Computed values

Within r2SCAN meta-GGA, intermetallic AgPb3 [I4/mmm] is found to have a density of states within about 0.2 eV of the Fermi level of 0.399 states/eV per atom and a mean Fermi velocity of 10.60 10⁵ m/s. V3Nb3Si2 [R32] was studied in DFT (PBEsol), where its volume equals 14.5 Å³ per atom. MgZnO2 [P3m1] (+1.6% uniaxial strain along [0001]) was studied in DFT (PBE), where its static permittivity equals 7.9. intermetallic GaSn3 [Fm-3m] was studied in DFT-LDA (remark: doubtful), where its mean Fermi velocity equals 9.891 10⁵ m/s.